Relaxed structures from a DFT study of a Si dangling bond (backed by three C) near the interface of nitrided SiO2 on the polar faces of 4H-SiC

They can include metastable forms and reference structures, such as a clean host or a free molecule. Learned potentials proposed many of the starting structures, and made any amorphous part.

A reaction's end (C83FH4N13O63Si122), relaxed in r2SCAN:
286
Lattice="11.0972 0 0 -0.4268 11.089 0 -0.4669 -0.38 26.8402" pbc="T T T"
C 7.974 0.674 0.533
C 2.017 2.039 0.7
C 3.275 7.272 0.687
C 0.197 7.927 0.677
C 10.116 2.92 0.782
C 6.332 6.497 0.751
N 4.994 1.356 0.915
C 1.201 5.038 0.851
N 8.363 8.765 0.884
N 5.394 9.545 0.862
N 2.438 10.229 0.933
N 10.532 10.95 0.889
N 7.083 3.587 0.962
N 4.181 4.264 0.966
N 9.237 5.805 1.003
Si 7.092 9.986 1.246
Si 1.565 0.305 1.347
Si 9.716 1.115 1.294
Si 6.671 1.879 1.336
Si 5.016 7.833 1.273
Si 1.982 8.531 1.325
Si 10.035 9.268 1.285
Si 3.746 2.567 1.352
Si 0.751 3.311 1.41
Si 8.765 4.115 1.42
Si 5.83 4.756 1.425
Si 2.931 5.495 1.413
Si 8.037 7.056 1.401
Si 4.127 10.737 1.351
Si -0.171 6.23 1.456
C 1.566 0.358 3.24
C 9.671 1.113 3.203
C 6.698 1.835 3.232
C 4.981 7.752 3.192
C 1.98 8.477 3.224
C 10.114 9.218 3.203
C 7.116 10.007 3.179
C 4.129 10.712 3.242
C 3.701 2.57 3.251
C 0.733 3.313 3.281
C 8.819 4.066 3.29
C 5.844 4.807 3.294
C 2.869 5.543 3.284
C -0.131 6.266 3.309
C 7.968 7.037 3.276
Si 8.825 10.466 3.836
Si 6.264 0.119 3.868
Si 3.274 0.848 3.882
Si 0.287 1.584 3.873
Si 8.395 2.331 3.879
Si 5.414 3.068 3.888
Si 2.441 3.808 3.902
Si 10.535 4.54 3.912
Si 7.545 5.307 3.913
Si 4.57 6.041 3.895
Si 1.579 6.766 3.898
Si 9.679 7.518 3.897
Si 6.687 8.277 3.853
Si 3.698 8.985 3.855
Si 0.709 9.719 3.864
C 8.823 10.459 5.747
C 6.263 0.116 5.774
C 3.277 0.852 5.779
C 0.287 1.586 5.769
C 8.399 2.329 5.776
C 5.419 3.071 5.781
C 2.435 3.813 5.789
C 10.536 4.547 5.794
C 7.544 5.303 5.796
C 4.567 6.041 5.786
C 1.575 6.769 5.791
C 9.676 7.516 5.786
C 6.682 8.261 5.764
C 3.698 8.983 5.766
C 0.714 9.715 5.766
Si 1.568 0.349 6.389
Si 9.677 1.088 6.384
Si 6.694 1.838 6.406
Si 3.714 2.579 6.401
Si 0.723 3.314 6.398
Si 8.82 4.062 6.397
Si 5.839 4.802 6.411
Si 2.863 5.541 6.406
Si -0.141 6.282 6.402
Si 7.966 7.029 6.408
Si 4.981 7.763 6.408
Si 1.994 8.492 6.412
Si 10.104 9.237 6.401
Si 7.115 9.977 6.396
Si 4.128 10.708 6.402
C 1.571 0.344 8.273
C 9.676 1.083 8.267
C 6.692 1.841 8.3
C 3.719 2.582 8.284
C 0.723 3.316 8.283
C 8.814 4.068 8.274
C 5.834 4.8 8.304
C 2.864 5.541 8.288
C -0.147 6.288 8.282
C 7.967 7.024 8.305
C 4.978 7.757 8.304
C 1.992 8.491 8.315
C 10.105 9.24 8.3
C 7.113 9.974 8.295
C 4.126 10.706 8.304
Si -0.13 -0.126 8.927
Si 7.973 0.608 8.927
Si 4.984 1.345 8.933
Si 2.02 2.058 8.881
Si 10.08 2.817 8.86
Si 7.117 3.571 8.929
Si 4.13 4.306 8.941
Si 1.15 5.074 8.884
Si 9.253 5.785 8.925
Si 6.258 6.526 8.935
Si 3.273 7.258 8.949
Si 0.278 8.001 8.944
Si 8.398 8.752 8.932
Si 5.406 9.475 8.938
Si 2.417 10.215 8.948
C 2.03 2.048 10.745
C 10.073 2.816 10.711
C 1.151 5.087 10.749
C -0.123 -0.117 10.837
C 7.974 0.612 10.829
C 4.978 1.344 10.834
C 7.123 3.575 10.827
C 9.256 5.782 10.832
C 6.259 6.525 10.834
C 8.399 8.759 10.83
C 5.4 9.465 10.845
C 4.132 4.307 10.853
C 3.263 7.251 10.861
C 0.264 7.998 10.857
C 2.41 10.209 10.865
Si 0.718 3.314 11.15
Si 9.696 1.125 11.434
Si 6.685 1.85 11.442
Si 8.852 4.043 11.432
Si 7.973 7.028 11.433
Si 1.576 0.375 11.501
Si 3.689 2.579 11.46
Si 5.85 4.801 11.474
Si 2.83 5.52 11.49
Si -0.136 6.256 11.487
Si 4.969 7.731 11.483
Si 1.967 8.476 11.487
Si 10.103 9.261 11.474
Si 7.106 9.98 11.451
Si 4.126 10.706 11.466
C 0.721 3.309 12.876
C 9.711 1.152 13.334
C 6.67 1.86 13.317
C 7.974 7.044 13.308
C 3.674 2.589 13.371
C 8.888 4.031 13.35
C 5.891 4.812 13.389
C 2.813 5.484 13.434
C -0.145 6.234 13.443
C 4.954 7.705 13.414
C 1.947 8.467 13.376
C 10.093 9.292 13.386
C 7.095 9.984 13.352
C 4.124 10.69 13.367
C 1.579 0.397 13.499
Si 0.346 1.82 13.902
Si 8.395 2.343 13.925
Si 2.198 3.715 13.894
Si -0.387 4.363 13.904
Si 7.649 5.307 13.926
Si 6.675 8.244 13.93
Si 3.66 8.959 13.929
Si 6.244 0.14 13.961
Si 3.321 0.87 14.019
Si 5.407 3.11 13.984
Si 9.66 7.564 13.965
Si 8.794 10.537 13.95
Si 4.542 5.941 14.062
Si 1.55 6.712 14.089
Si 0.693 9.727 14.075
C 0.722 3.276 15.198
O 7.957 5.419 15.534
F 6.62 8.247 15.538
O 3.642 0.953 15.645
O 8.383 2.192 15.569
O 3.45 8.896 15.562
O 8.552 10.737 15.586
N 6.303 0.394 15.722
N 5.368 3.096 15.739
O 4.562 5.677 15.706
N 9.485 7.746 15.674
N 0.692 9.415 15.823
N 1.616 6.78 15.866
Si 7.939 0.761 16.216
Si 5.052 1.479 16.307
H 0.706 3.25 16.286
Si 2.07 8.422 16.307
Si 8.998 6.275 16.433
Si 5.029 4.485 16.736
O 10.38 5.406 16.673
Si 10.431 8.754 16.715
H 4.616 8.888 17.09
Si 0.605 6.235 17.189
H 5.514 10.128 17.221
O 6.185 5.087 17.699
O 0.002 7.66 17.725
O 4.948 9.529 17.735
O 7.924 0.857 17.791
O 3.924 3.937 17.831
O 8.296 6.672 17.794
O 2.519 8.426 17.834
O 9.707 9.666 17.846
O 4.941 1.542 17.923
O 1.17 5.645 18.608
Si 6.938 6.242 18.551
O 0.451 0.551 18.715
O 6.037 7.55 18.7
Si 4.051 2.62 18.787
O 2.591 1.99 19.044
Si 10.087 10.479 19.193
Si 7.73 0.474 19.354
Si 2.519 8.828 19.397
O 2.203 10.412 19.485
O 6.202 10.417 19.534
Si 1.807 0.71 19.59
Si 5.565 8.871 19.557
O 9.183 -0.013 19.819
O 7.495 5.643 19.935
Si 0.713 6.36 20.039
O 3.999 8.674 19.983
O 7.487 1.853 20.148
O 10.175 6.211 20.133
O 1.461 7.815 20.111
O 4.719 2.893 20.222
O -0.337 9.77 20.523
Si 8.859 5.502 20.791
O 9.049 3.896 21.021
O 6.26 8.423 21.007
O 1.371 0.86 21.158
Si 7.988 2.733 21.422
O 1.22 5.62 21.394
Si 5.185 2.66 21.755
Si 0.212 10.635 21.809
O 6.61 3.403 21.981
O 5.459 1.104 22.123
O 7.597 10.409 22.115
O 8.577 6.202 22.206
Si 6.574 9.182 22.367
O 8.682 1.794 22.545
O 4.014 3.145 22.748
O 10.527 -0.045 22.772
O 1.288 9.885 22.765
Si 8.975 0.264 22.996
Si 1.301 5.762 22.999
O 5.265 9.793 23.102
O 2.341 6.916 23.444
O 7.265 8.178 23.401
Si 5.283 0.214 23.463
Si 7.711 6.647 23.471
O 1.845 4.362 23.563
O 6.406 5.703 23.665
O -0.101 6.094 23.723
O 3.724 0.23 23.822
Si 3.205 3.656 24.04
Si 2.051 10.355 24.123
O 8.632 -0.053 24.566
O 6.148 0.792 24.734
O 4.59 7.31 24.703
O 4.211 4.673 24.797
Si 5.306 5.858 24.826
O 8.633 6.586 24.783
Si 2.993 7.524 24.782
O 2.59 9.065 24.914
O 1.512 0.128 25.089
O 2.665 2.52 25.064
Si 10.102 6.042 25.073
O -0.05 2.166 25.196
O 8.262 2.316 25.333
O 9.92 4.459 25.44
Si 7.599 0.809 25.484
Si 1.427 1.643 25.658
Si 9.716 2.891 25.798
O 2.512 6.705 26.11
O -0.295 7.116 26.111
O 6.144 5.857 26.204
H 0.774 4.668 26.6

A reaction's end (C83FH4N13O63Si122), relaxed in r2SCAN:
286
Lattice="11.0972 0 0 -0.4268 11.089 0 -0.4669 -0.38 26.8402" pbc="T T T"
C 7.982 0.686 0.54
C 2.025 2.045 0.707
C 6.339 6.497 0.747
C 3.284 7.27 0.688
C 0.206 7.932 0.679
C 10.128 2.923 0.79
N 5.002 1.36 0.917
C 1.213 5.041 0.857
N 8.372 8.769 0.88
N 5.403 9.549 0.859
N 2.447 10.233 0.936
N 10.541 10.954 0.89
N 7.092 3.59 0.965
N 4.191 4.267 0.966
N 9.248 5.806 0.999
Si 7.101 9.991 1.246
Si 9.726 1.119 1.3
Si 6.678 1.885 1.345
Si 5.025 7.835 1.271
Si 1.991 8.534 1.324
Si 10.043 9.272 1.287
Si 1.574 0.308 1.351
Si 3.755 2.571 1.355
Si 0.762 3.315 1.418
Si 8.774 4.118 1.423
Si 5.839 4.759 1.428
Si 2.942 5.497 1.419
Si 8.046 7.059 1.395
Si 4.136 10.74 1.353
Si -0.161 6.233 1.458
C 1.574 0.361 3.242
C 9.68 1.116 3.206
C 6.707 1.838 3.236
C 4.991 7.754 3.189
C 1.989 8.479 3.221
C 10.122 9.221 3.202
C 7.126 10.011 3.177
C 4.139 10.715 3.241
C 3.71 2.573 3.252
C 0.742 3.316 3.285
C 8.828 4.07 3.291
C 5.853 4.81 3.295
C 2.879 5.545 3.287
C -0.123 6.269 3.309
C 7.977 7.039 3.27
Si 6.696 8.279 3.85
Si 8.834 10.469 3.836
Si 6.273 0.122 3.869
Si 3.284 0.851 3.882
Si 0.297 1.586 3.876
Si 8.404 2.335 3.881
Si 5.423 3.071 3.891
Si 2.45 3.81 3.904
Si 10.544 4.543 3.913
Si 7.554 5.31 3.912
Si 4.58 6.044 3.896
Si 1.588 6.768 3.899
Si 9.687 7.52 3.896
Si 3.707 8.987 3.854
Si 0.718 9.721 3.864
C 8.832 10.461 5.745
C 6.272 0.118 5.772
C 3.286 0.854 5.777
C 0.296 1.588 5.769
C 8.408 2.332 5.776
C 5.428 3.074 5.78
C 2.444 3.814 5.788
C 10.545 4.55 5.793
C 7.554 5.306 5.794
C 4.576 6.044 5.784
C 1.584 6.771 5.789
C 9.685 7.518 5.783
C 6.692 8.263 5.76
C 3.707 8.984 5.763
C 0.723 9.717 5.763
Si 1.577 0.351 6.387
Si 9.686 1.091 6.384
Si 6.703 1.84 6.406
Si 3.724 2.58 6.401
Si 0.732 3.316 6.398
Si 8.829 4.066 6.397
Si 5.848 4.804 6.41
Si 2.872 5.543 6.403
Si -0.132 6.285 6.4
Si 7.976 7.031 6.407
Si 4.991 7.765 6.405
Si 2.003 8.494 6.409
Si 10.113 9.239 6.4
Si 7.125 9.979 6.394
Si 4.137 10.71 6.4
C 1.58 0.346 8.27
C 9.685 1.086 8.265
C 6.702 1.843 8.297
C 3.729 2.584 8.281
C 0.731 3.318 8.28
C 8.823 4.071 8.271
C 5.844 4.801 8.3
C 2.872 5.541 8.283
C -0.138 6.29 8.279
C 7.978 7.027 8.302
C 4.989 7.758 8.299
C 2 8.493 8.308
C 10.114 9.242 8.296
C 7.124 9.975 8.291
C 4.136 10.708 8.299
Si -0.121 -0.124 8.925
Si 7.982 0.609 8.925
Si 4.993 1.347 8.929
Si 2.03 2.061 8.878
Si 10.089 2.82 8.858
Si 7.127 3.573 8.926
Si 4.14 4.307 8.937
Si 1.158 5.076 8.881
Si 9.263 5.787 8.925
Si 6.27 6.526 8.931
Si 3.282 7.259 8.938
Si 0.287 8.003 8.941
Si 8.408 8.754 8.931
Si 5.417 9.477 8.933
Si 2.426 10.217 8.942
C 2.039 2.051 10.741
C 10.08 2.819 10.708
C 1.157 5.088 10.745
C -0.114 -0.115 10.832
C 7.983 0.613 10.826
C 4.987 1.347 10.826
C 7.134 3.577 10.823
C 4.143 4.309 10.847
C 9.264 5.784 10.833
C 6.273 6.524 10.827
C 3.271 7.248 10.843
C 8.41 8.761 10.829
C 5.411 9.466 10.835
C 0.273 8 10.853
C 2.42 10.21 10.856
Si 0.725 3.316 11.148
Si 9.704 1.128 11.429
Si 6.694 1.853 11.437
Si 8.859 4.045 11.435
Si 7.984 7.031 11.436
Si 1.585 0.377 11.494
Si 3.699 2.581 11.456
Si 5.862 4.801 11.47
Si 2.838 5.52 11.477
Si -0.128 6.26 11.487
Si 4.976 7.729 11.461
Si 1.981 8.475 11.473
Si 10.115 9.264 11.474
Si 7.116 9.979 11.452
Si 4.136 10.708 11.454
C 0.726 3.311 12.873
C 9.719 1.158 13.323
C 6.678 1.862 13.306
C 7.985 7.05 13.315
C 4.133 10.691 13.35
C 3.684 2.591 13.366
C 8.894 4.034 13.355
C 5.902 4.811 13.387
C 2.817 5.48 13.417
C -0.139 6.238 13.447
C 4.955 7.696 13.371
C 1.966 8.461 13.358
C 10.111 9.298 13.387
C 7.105 9.979 13.354
C 1.589 0.398 13.485
Si 0.351 1.819 13.895
Si 8.399 2.34 13.929
Si 2.206 3.714 13.887
Si -0.383 4.364 13.904
Si 7.659 5.313 13.934
Si 6.663 8.235 13.925
Si 3.678 8.957 13.898
Si 8.807 10.547 13.948
Si 6.252 0.143 13.954
Si 3.33 0.869 14.004
Si 5.418 3.107 13.988
Si 4.543 5.934 14.036
Si 9.67 7.577 13.974
Si 1.561 6.708 14.08
Si 0.725 9.722 14.058
C 0.729 3.28 15.195
O 7.965 5.438 15.543
O 3.541 8.851 15.537
O 3.637 0.945 15.628
O 8.374 2.181 15.564
O 6.498 8.149 15.591
O 8.578 10.767 15.575
N 6.298 0.396 15.696
N 5.364 3.093 15.748
O 4.547 5.675 15.685
N 9.499 7.786 15.691
N 0.781 9.391 15.794
N 1.642 6.759 15.861
H 5.575 8.136 15.89
Si 7.92 0.745 16.224
Si 5.053 1.452 16.297
H 0.715 3.252 16.284
Si 2.16 8.395 16.285
Si 8.978 6.319 16.451
Si 5.004 4.487 16.73
O 10.352 5.435 16.699
Si -0.578 8.778 16.703
H 7.137 8.898 16.691
Si 0.612 6.23 17.177
F 7.402 9.418 17.461
O 6.111 5.168 17.71
O 0.04 7.661 17.718
O 7.866 0.971 17.795
O 3.906 3.924 17.827
O 8.211 6.741 17.779
O 2.62 8.408 17.813
O 9.971 9.787 17.818
O 4.887 1.508 17.91
Si 6.851 6.337 18.548
O 1.16 5.636 18.607
O 5.882 7.63 18.735
Si 3.999 2.59 18.761
O 0.226 0.768 18.973
O 2.519 2 19.007
Si 10.02 10.51 19.248
Si 7.588 0.365 19.267
Si 2.442 8.861 19.345
O 2.003 10.419 19.309
O 5.939 10.384 19.398
Si 1.716 0.76 19.615
O 8.526 10.75 19.724
Si 5.503 8.847 19.758
O 7.419 5.786 19.951
Si 0.672 6.368 20.016
O 3.907 8.799 20.015
O 10.133 6.198 20.105
O 1.403 7.839 20.07
O 7.435 1.695 20.178
O 4.657 2.814 20.211
O -0.389 9.834 20.593
Si 8.8 5.501 20.75
O 8.933 3.875 20.87
O 6.218 8.447 21.146
O 1.503 0.827 21.234
Si 7.931 2.689 21.358
O 1.192 5.657 21.382
Si 5.138 2.61 21.738
O 6.56 3.37 21.92
Si 0.229 10.663 21.865
O 5.432 1.065 22.153
O 8.58 6.123 22.217
O 7.636 10.407 22.159
O 8.665 1.83 22.525
Si 6.624 9.202 22.498
O 3.983 3.114 22.736
O 10.551 0.063 22.806
O 1.254 9.855 22.828
Si 8.987 0.319 23.015
Si 1.294 5.776 22.986
O 5.336 9.809 23.257
O 2.349 6.913 23.439
O 7.344 8.149 23.447
Si 5.281 0.23 23.53
O 1.831 4.365 23.535
Si 7.731 6.596 23.485
O 6.397 5.691 23.655
O -0.098 6.117 23.724
O 3.72 0.199 23.866
Si 3.183 3.649 24.023
Si 2.042 10.33 24.17
O 8.618 -0.007 24.577
O 4.593 7.3 24.695
O 6.133 0.868 24.776
O 4.199 4.663 24.771
Si 5.299 5.843 24.82
O 8.633 6.514 24.805
Si 2.996 7.504 24.789
O 2.585 9.039 24.952
O 1.512 0.112 25.131
O 2.645 2.519 25.052
Si 10.126 6.035 25.084
O -0.056 2.139 25.2
O 8.266 2.356 25.345
Si 7.595 0.855 25.509
O 9.986 4.452 25.451
Si 1.424 1.638 25.671
Si 9.734 2.895 25.811
O 2.526 6.673 26.113
O -0.288 7.129 26.11
O 6.133 5.838 26.199
H 0.791 4.667 26.607

A reaction's end (C83FH4N13O63Si122), relaxed in r2SCAN:
286
Lattice="11.0972 0 0 -0.4268 11.089 0 -0.4669 -0.38 26.8402" pbc="T T T"
C 7.989 0.701 0.55
C 2.031 2.058 0.713
C 3.289 7.285 0.693
C 0.211 7.945 0.685
C 10.135 2.937 0.799
C 6.344 6.511 0.751
N 5.009 1.374 0.924
C 1.219 5.055 0.863
N 8.378 8.783 0.885
N 5.409 9.563 0.865
N 2.454 10.246 0.941
N 10.547 10.968 0.897
N 7.098 3.603 0.972
N 4.197 4.281 0.971
N 9.254 5.82 1.005
Si 9.733 1.133 1.308
Si 5.031 7.849 1.276
Si 1.997 8.547 1.33
Si 10.05 9.286 1.294
Si 7.107 10.005 1.252
Si 1.581 0.321 1.358
Si 6.684 1.899 1.354
Si 3.761 2.585 1.361
Si 0.769 3.329 1.426
Si 8.781 4.131 1.431
Si 5.846 4.773 1.433
Si 2.948 5.511 1.425
Si 8.052 7.072 1.4
Si 4.143 10.754 1.36
Si -0.154 6.246 1.463
C 1.582 0.374 3.248
C 9.688 1.129 3.213
C 6.714 1.852 3.244
C 4.998 7.768 3.195
C 1.996 8.492 3.227
C 10.13 9.234 3.208
C 7.133 10.024 3.183
C 4.146 10.728 3.248
C 3.717 2.586 3.257
C 0.75 3.329 3.292
C 8.835 4.083 3.298
C 5.86 4.823 3.3
C 2.887 5.558 3.292
C -0.115 6.282 3.314
C 7.984 7.052 3.275
Si 8.842 10.482 3.843
Si 6.281 0.135 3.876
Si 3.291 0.864 3.889
Si 0.304 1.599 3.883
Si 8.411 2.348 3.888
Si 5.43 3.084 3.897
Si 2.458 3.823 3.911
Si 10.552 4.556 3.92
Si 7.561 5.323 3.919
Si 4.588 6.058 3.902
Si 1.595 6.781 3.904
Si 9.694 7.533 3.902
Si 6.704 8.292 3.856
Si 3.715 9 3.86
Si 0.726 9.734 3.87
C 6.281 0.131 5.779
C 3.295 0.866 5.784
C 0.305 1.6 5.776
C 8.417 2.344 5.782
C 5.437 3.086 5.787
C 2.452 3.827 5.794
C 10.553 4.562 5.799
C 7.562 5.318 5.8
C 4.585 6.056 5.79
C 1.592 6.784 5.795
C 9.693 7.53 5.789
C 6.7 8.275 5.766
C 3.716 8.997 5.769
C 0.731 9.73 5.769
C 8.841 10.473 5.751
Si 1.586 0.363 6.394
Si 9.694 1.103 6.391
Si 6.712 1.852 6.413
Si 3.732 2.593 6.407
Si 0.741 3.328 6.404
Si 8.838 4.077 6.403
Si 5.857 4.816 6.416
Si 2.881 5.555 6.41
Si -0.123 6.297 6.406
Si 7.984 7.043 6.413
Si 5 7.777 6.411
Si 2.012 8.507 6.415
Si 10.122 9.251 6.406
Si 7.134 9.991 6.401
Si 4.146 10.722 6.407
C 1.59 0.358 8.276
C 9.695 1.097 8.272
C 6.712 1.854 8.305
C 3.738 2.595 8.287
C 0.741 3.329 8.286
C 8.832 4.081 8.276
C 5.854 4.812 8.306
C 2.882 5.553 8.289
C -0.127 6.301 8.284
C 7.988 7.037 8.308
C 4.998 7.77 8.305
C 2.01 8.505 8.314
C 10.125 9.253 8.302
C 7.133 9.987 8.297
C 4.145 10.72 8.306
Si -0.111 -0.113 8.931
Si 7.991 0.62 8.933
Si 5.002 1.359 8.936
Si 2.039 2.072 8.885
Si 10.099 2.831 8.865
Si 7.137 3.584 8.934
Si 4.15 4.319 8.944
Si 1.168 5.087 8.887
Si 9.274 5.795 8.929
Si 6.279 6.537 8.936
Si 3.291 7.271 8.945
Si 0.297 8.014 8.947
Si 8.418 8.765 8.936
Si 5.427 9.489 8.94
Si 2.436 10.228 8.949
C 2.05 2.062 10.748
C 10.091 2.829 10.714
C -0.103 -0.104 10.837
C 7.993 0.623 10.835
C 4.998 1.358 10.832
C 7.144 3.587 10.831
C 1.169 5.098 10.75
C 9.279 5.788 10.834
C 6.283 6.535 10.832
C 3.281 7.261 10.85
C 8.422 8.771 10.834
C 5.422 9.478 10.843
C 4.153 4.321 10.854
C 0.286 8.009 10.858
C 2.43 10.221 10.863
Si 0.736 3.327 11.155
Si 9.716 1.138 11.436
Si 6.704 1.863 11.447
Si 8.87 4.051 11.446
Si 8.002 7.035 11.428
Si 1.596 0.388 11.5
Si 3.71 2.593 11.463
Si 5.872 4.813 11.478
Si 2.849 5.532 11.485
Si -0.115 6.268 11.491
Si 4.986 7.741 11.467
Si 1.992 8.487 11.483
Si 10.128 9.274 11.477
Si 7.128 9.99 11.46
Si 4.146 10.719 11.462
C 0.738 3.322 12.881
C 9.732 1.167 13.326
C 6.687 1.871 13.314
C 8.009 7.047 13.299
C 3.695 2.606 13.373
C 8.903 4.033 13.371
C 5.913 4.824 13.396
C 2.828 5.495 13.423
C 4.969 7.71 13.38
C 1.98 8.474 13.37
C 10.128 9.307 13.389
C 7.119 9.986 13.371
C 4.143 10.703 13.354
C 1.6 0.411 13.492
C -0.126 6.247 13.452
Si 0.361 1.831 13.902
Si 2.218 3.728 13.894
Si -0.373 4.373 13.91
Si 7.672 5.317 13.937
Si 6.689 8.228 13.887
Si 3.695 8.973 13.92
Si 6.257 0.154 13.962
Si 3.341 0.883 14.009
Si 8.406 2.333 13.954
Si 5.43 3.12 13.997
Si 4.554 5.951 14.049
Si 9.686 7.585 13.968
Si 8.83 10.558 13.956
Si 1.573 6.722 14.087
Si 0.739 9.737 14.068
C 0.739 3.295 15.203
O 7.972 5.455 15.549
F 6.599 8.055 15.486
O 3.641 0.969 15.633
O 8.369 2.135 15.578
O 3.529 8.903 15.55
O 8.639 10.78 15.582
N 6.289 0.4 15.699
O 4.538 5.677 15.689
N 9.519 7.796 15.688
N 5.377 3.11 15.76
N 0.787 9.42 15.815
N 1.644 6.78 15.87
Si 7.92 0.688 16.27
Si 5.06 1.469 16.301
H 0.723 3.267 16.292
Si 2.173 8.416 16.302
Si 8.979 6.342 16.454
Si 5.007 4.505 16.737
O 10.343 5.462 16.741
Si -0.563 8.786 16.7
H 6.305 9.359 16.989
H 7.784 9.011 17.082
Si 0.62 6.25 17.191
O 7.144 9.687 17.325
O 6.101 5.218 17.715
O 8.173 6.846 17.742
O 0.063 7.69 17.73
O 7.833 1.076 17.824
O 3.917 3.937 17.839
O 2.635 8.412 17.832
O 9.844 9.719 17.822
O 4.885 1.514 17.914
Si 6.84 6.39 18.544
O 1.167 5.652 18.618
Si 3.991 2.594 18.76
O 5.899 7.697 18.771
O 0.233 0.713 18.882
O 2.504 2.003 18.976
Si 9.988 10.499 19.229
Si 7.565 0.415 19.28
O 2.013 10.424 19.321
Si 2.447 8.865 19.363
O 5.909 10.438 19.481
Si 1.701 0.758 19.576
O 8.51 10.796 19.718
Si 5.495 8.887 19.818
O 7.44 5.82 19.924
Si 0.677 6.379 20.028
O 10.137 6.221 20.109
O 1.403 7.85 20.089
O 3.9 8.807 20.057
O 7.424 1.734 20.21
O 4.632 2.807 20.22
O -0.416 9.843 20.581
Si 8.8 5.539 20.758
O 8.922 3.916 20.905
O 1.446 0.86 21.186
O 6.211 8.463 21.196
Si 7.915 2.73 21.384
O 1.19 5.659 21.392
Si 5.124 2.628 21.747
Si 0.205 10.69 21.844
O 6.536 3.409 21.93
O 5.436 1.092 22.178
O 8.566 6.189 22.209
O 7.626 10.441 22.168
Si 6.625 9.236 22.538
O 8.649 1.869 22.552
O 3.963 3.131 22.739
O 10.537 0.091 22.796
O 1.249 9.902 22.805
Si 8.977 0.354 23.024
Si 1.289 5.788 22.996
O 5.337 9.84 23.295
O 2.347 6.924 23.442
Si 7.729 6.634 23.496
O 7.357 8.193 23.489
Si 5.278 0.261 23.555
O 1.819 4.38 23.557
O 6.392 5.732 23.654
O -0.105 6.137 23.725
O 3.713 0.225 23.874
Si 3.178 3.668 24.033
Si 2.031 10.356 24.159
O 8.613 0.019 24.585
O 4.587 7.325 24.702
O 6.127 0.901 24.801
O 4.2 4.686 24.769
Si 5.296 5.869 24.823
O 8.631 6.519 24.813
Si 2.988 7.524 24.79
O 2.566 9.057 24.935
O 1.503 0.13 25.128
O 2.648 2.537 25.065
Si 10.127 6.05 25.091
O -0.054 2.157 25.207
O 8.267 2.379 25.36
Si 7.594 0.879 25.523
O 9.995 4.468 25.46
Si 1.425 1.653 25.677
Si 9.738 2.913 25.821
O 2.523 6.697 26.117
O -0.287 7.146 26.114
O 6.132 5.858 26.201
H 0.797 4.68 26.613
